Compound & Symmetry & System & Theory & ΔM_tot of the cell on adding one Li atom [μ_B] \\
\hline
ZnBe3O4 & I-42m & interstitial Li & r²SCAN & 0.00 \\